Calculated properties

the gas-phase ion-pair formation e⁻ + Hf(SH) → Hf⁺ + SH⁻ + e⁻ by ωB97M-V//ωB97X-D3(BJ) (remark: not checked against measurements; spin-contaminated; an atom's spin-orbit lowering may be too small; the neutral has a lower form) -> thermochemical threshold energy at 0 K 7.95 eV
amorphous InGaZnO4 of low density (5.53 g/cm³), O atom (bonded to 1 In, 1 Ga and 2 Zn; 3.22 Å from the defect) at an O vacancy (charge +2; the missing O was bonded to 2 In and 1 Ga; nearest metals In at 2.4 Å, In at 2.5 Å, Ga at 2.9 Å, Ga at 3.0 Å and Zn at 3.1 Å) by LAK on r²SCAN geometries (remark: such values missed their lab check; a learned potential made the glass) -> quadrupole coupling C_Q of ¹⁷O -2.13 MHz
the gas-phase dissociative electron attachment e⁻ + Sb(NH2)3 → Sb(NH2)2 + NH2⁻ by CCSD(T)//ωB97X-D3(BJ) (remark: not checked against measurements) -> thermochemical threshold energy at 0 K 2.24 eV
CoCp(CO)2 adsorbed on Co/Si-terminated CoSi2(110) by detailed balance with unit sticking on rev-vdW-DF2 (remark: this method missed its lab check on binding energies) -> log10 of the desorption rate constant in s⁻¹ (200 °C) -0.7, log10 of the desorption rate constant in s⁻¹ (300 °C) 2.6, log10 of the desorption rate constant in s⁻¹ (400 °C) 4.8
gaseous Co, name: cobalt atom by ωB97M-V//ωB97X-D3(BJ) (remark: not checked against measurements) -> adiabatic electron affinity 1.00 eV
reaction Cu(dmap)* → Cu* + dmap* on Al-terminated θ-CuAl2(001), dmap: 1-dimethylamino-2-propoxide by optB88-vdW//rev-vdW-DF2 (remark: this method puts whole depositions too far uphill; the surface itself rearranges) -> reaction energy (each species adsorbed separately) -0.22 eV
WAl<sub>5</sub> (P6<sub>3</sub>22) by rev-vdW-DF2 -> volume 15.4 Å³/atom
reaction GeOF(g) + e⁻ → GeF⁺(g) + O(g) + 2e⁻ by r²SCAN-D4//ωB97X-D3(BJ) (remark: not checked against measurements) -> thermochemical threshold energy at 0 K 11.91 eV
the gas-phase reaction NbI5 → NbI4 + I by ωB97M(2)//PBE0-D3(BJ) (remark: not checked against measurements) -> reaction enthalpy at 298 K 138.0 kJ/mol
W(110) (clean surface), reaction imidazole → N2C3H3* + H* (by N-H scission), 1.13 nm² cell by r²SCAN+rVV10 -> N-H distance at the transition state (a bond that the reaction breaks) 1.37 Å, lower bound on the transition state's imaginary frequency 1423 cm-1, zero-point correction to the transition-state energy (relative to the separated reactants) -0.25 eV
aqueous oxidation of the Ge-Ge bond of GeH3-GeH3 (a cluster model of germanium) by HO2⁻, 3 further explicit waters, etchant at 1 mol/L, one-step oxidation by r²SCAN-D4/SMD//B3LYP-D4 (remark: this method missed its lab check) -> Gibbs energy of the reactant complex relative to the separated reactants (25 °C) 19.0 kJ/mol, Gibbs energy of the transition state relative to the separated reactants (2 Ge-O bonds form, Ge-Ge breaks, O-O breaks and H transfer, 25 °C) 80.9 kJ/mol, Gibbs energy of the product complex relative to the separated reactants (25 °C) -324.9 kJ/mol
reaction HMe-amd* → Me-amd* + H* on Si-terminated NiSi2(111), HMe-amd: N,N'-dimethylacetamidine, Me-amd: N,N'-dimethylacetamidinate by rev-vdW-DF2 (remark: this method missed its lab check) -> activation barrier from the adsorbed reactant 0.75 eV, energy of the transition state relative to the gas-phase reactant -0.69 eV
beta-Ga2O3 (C2/m), interstitial O next to interstitial O, charge 0, on the O site with 3 Ga at 1.84 to 1.94 Å by r²SCAN (remark: such values missed their lab check, which had only other elements) -> initial-state Ga 2p binding-energy shift from the perfect crystal (one atom 2.0 Å from the defect's centre) -0.17 eV, initial-state Ga 2p binding-energy shift from the perfect crystal (mean over 2 atoms 2.4 Å from the defect's centre) 0.12 eV, initial-state Ga 2p binding-energy shift from the perfect crystal (one atom 3.7 Å from the defect's centre) -0.10 eV, initial-state Ga 2p binding-energy shift from the perfect crystal (one atom 3.8 Å from the defect's centre, the lower in value of 2 sorts there) -0.09 eV, initial-state Ga 2p binding-energy shift from the perfect crystal (one atom 3.8 Å from the defect's centre, the higher in value of 2 sorts there) 0.13 eV, initial-state Ga 2p binding-energy shift from the perfect crystal (one atom 3.9 Å from the defect's centre) 0.11 eV
alpha-quartz silica, interstitial K atom (K<sub>i</sub>), net spin 0 μB at charge +1 and 1 μB at charge 0 by r²SCAN (remark: one charge is never the lowest (negative U); one vibration describes it poorly; such values missed their lab check) -> Huang Rhys factor (charge +1, from the geometry of charge 0) 140, effective phonon energy (charge +1, along the +1/0 configuration coordinate) 22 meV, effective phonon energy (charge 0, along the +1/0 configuration coordinate) 23 meV, emission width at 0 K (hole capture at charge 0) 0.67 eV
cyclopentadiene molecule adsorbed on the (0001) face of ruthenium by rev-vdW-DF2 -> zero-point energy change on adsorption -0.01 eV, net Bader charge on the adsorbate -0.31 e, work function change on adsorption (one adsorbate per 1.02 nm²) -0.97 eV, highest harmonic wavenumber of the adsorbate 3085 cm-1
slab model of the antipolar orthorhombic Pbca HfO<sub>2</sub> (100) surface (free-standing, 5 cation layers), indexed on a 10.0 × 5.2 × 5.0 Å cell, bare by r²SCAN+rVV10 (remark: not checked against measurements; the k-mesh can miss a band edge) -> ionisation energy (face with the higher vacuum level) 7.45 eV, ionisation energy (face with the lower vacuum level) 7.21 eV, electron affinity (face with the higher vacuum level) 3.15 eV, electron affinity (face with the lower vacuum level) 2.91 eV, theoretical band gap (counting any surface states) 4.30 eV
gaseous Ge(NMe2)3 by PBE0-D3(BJ) -> dipole moment 0.06 D, HOMO energy -4.84 eV, theoretical HOMO-LUMO gap 2.62 eV, zero-point energy 644.9 kJ/mol, standard entropy at 298 K 507 J/(mol K), harmonic wavenumber of the strongest infrared band 2970 cm-1
the gas-phase dissociative electron attachment e⁻ + NbCl2 → NbCl⁻ + Cl by CCSD(T)//ωB97X-D3(BJ) (remark: not checked against measurements; a ground state's spin is unsure) -> thermochemical threshold energy at 0 K 4.05 eV
polar orthorhombic (Pca21) Hf<sub>0.5</sub>Zr<sub>0.5</sub>O<sub>2</sub> with Ce on 12.5% of the cation sites, (111) film at 0% biaxial strain, one quasi-random Hf14Zr14Ce4O64 cell by r²SCAN+rVV10 -> mean Born effective charge of Ce 5.53 e, mean Born effective charge of Hf 5.31 e, mean Born effective charge of Zr 5.39 e, mean Born effective charge of O -2.69 e
a-Al<sub>2</sub>O<sub>3</sub> with an OH site density of 7.2 sites/nm², reaction OH* + nPrCOOH → C4H7O2* + H2O (nPrCOOH = butanoic acid), 1.11 nm² cell by ωB97M-V//r²SCAN+rVV10 (remark: r2SCAN+rVV10 missed its lab check on barriers; one patch of a glass that a learned potential made; the slab has a lower form) -> activation barrier (from the adsorbed state) 0.51 eV, transition-state energy (relative to the separated reactants) -0.97 eV
diamond cubic silicon (Fd-3m), pair made of Se at a substitutional site and an interstitial H atom (Se<sub>Si</sub>–H<sub>i</sub>), net spin 0 μB at charge +1 and 1 μB at charge 0 by HISS (remark: depends on the cell's size; such values missed their lab check) -> emission width at 0 K (hole capture at charge 0) 0.07 eV
isolated neutral Re–Pt diatomic system, lowest electronic state found, head-on collision, by centre-of-mass energy by scalar-relativistic Hartree-Fock (remark: not checked against measurements) -> distance of closest approach (at 1000 eV) 0.773 Å, distance of closest approach (at 3000 eV) 0.586 Å
monoclinic ZrO2 (P21/c), Os on Zr's site, net spin 0 μB at charge -2 and 1 μB at charge -3, in a metastable form at charge -2 by DD-r²SCAN (remark: a lower electronic state was found; one charge is never the lowest (negative U); one vibration describes it poorly; the host also self-traps holes; from an extrapolated curve; such barriers missed their lab check, and real ones can be far lower) -> Marcus capture barrier (hole capture at charge -3) 0.61 eV
ordered Hf<sub>0.5</sub>Zr<sub>0.5</sub>O<sub>2</sub> (P-1), substitutional B on the O site (BO), an ordered alloy, on the 2i site with 1 Hf + 2 Zr + 1 O neighbours at a mean 2.20 Å by HSE06 (remark: a further charge may be stable) -> highest stable charge 5 e, lowest stable charge -3 e